First-principles data

[r2SCAN meta-GGA] Sn at the Σ5 (001) twist grain boundary in fcc Ir, solute at the most compressed Ir site of the GB, 1 atom per 0.74 nm² (remark: this method missed its lab check): energy change on moving the solute from a substitutional site in bulk Ir to the segregation site = 0.17 eV